Calculated properties

1. rhombohedral barium titanium oxide, Ti-site Zn: DFT (r2SCAN) dNN(Zn–O) at q = 0 2.00 Å, off-centre displacement of the Zn atom at charge 0 0.26 Å